First-principles data

[revTPSS] GaAl2In3Se6, 2D sheet (remark: doubtful: it includes the strain energy of another functional's geometry): energy of mixing from InGaSe2 and InAlSe2 as such sheets = -8.457 meV/atom